First-principles data

[r2SCAN+rVV10] rhombohedral GeTe (11-20) on a tetragonal Na2HgO2 (001) substrate: W_sep = 0.28 J m⁻², shortest distance across the interface = 3.23 Å, interfacial dipole = 0.66 eV